DFT results

At the PBE+D3(BJ) level, ordered Zr0.5Ti0.5NI in Pmm2 shows a mass density of 5.253 g/cc, a mean NN distance of 2.336 Å, an a-axis length of 3.626 Å, a length of lattice vector b of 4.015 Å, a c-axis lattice parameter of 9.138 Å and an average nearest-neighbor distance at the 2-coordinate I site of 2.883 Å.
According to HSE06@PBE, HgO in P3221 ((0001)-plane biaxial strain: -1.5%) has a theoretical VBM–CBM gap of 2.10 eV. Experimentally, unstrained HgO (montroydite, Pnma) has a band gap of 1.9 eV.
At the PET-OMat-S (machine-learned potential) level, TiPtAl2 in Pmc21 (remark: without LO-TO splitting) shows a maximum zone-center phonon frequency (no LO-TO splitting) of 353 cm⁻¹.
At the DFT (PBEsol) level, Li2Si in R-3m (-3% uniaxial strain parallel to [0001]) shows a mean atomic volume of 16.2 A^3/atom.
According to DFT (PBE), a nanosheet of MoSe2 (using the MoS2 cell parameters) has an ionization energy of 5.12 eV.
At the Stillinger-Weber (force field) level, zinc-blende ZnS ((111)-plane biaxial strain: +0.5%) shows an energy difference ΔE with respect to the unstrained lattice of 0.295 meV atom⁻¹ and a mean in-plane stress σ∥ (positive = tensile) of 0.472 GPa.
At the DFT (PBE) level, Al2YLaO6 in R32 ((0001)-plane biaxial strain: -0.8%) shows a mean atomic volume of 10.7 A^3/atom.
At the DFT (PBEsol) level, NaLaPb2O6 in Amm2 shows an E_f of -1.62 eV per atom.
According to r2SCAN+D4, Ga3Al2As4Bi in R3m has an E_f of -0.37 eV per atom.
According to DFT (PBE), TiSiC2 in P63mc (-1.5% uniaxial strain parallel to [0001]) has a frequency of the lowest Γ-point optical mode (negative values denote imaginary frequencies) of 86.00 cm⁻¹, a mean high-frequency relative permittivity of 12.62 and an isotropically averaged refractive index n(λ → ∞) of 3.552.
According to DFT (PBEsol), SrGeCO in R3m has a D(E) averaged from about 0.2 eV below to about 0.2 eV above EF of 1.156 states/eV per atom and a Fermi velocity averaged over the Fermi surface of 1.740 10⁵ m/s.
According to DFT (PBEsol), TiOS in Cmmm has a mean atomic volume of 14.0 A^3/atom.